compound, space group, functional, result
rubidium yttrium selenide RbYSe2, P63/mmc, hybrid DFT (HSE06), calculated energy gap 2.8 eV
Al1 B1 Co1 O4, Imma, r2SCAN+U, magnetic moment 0.0 μB per atom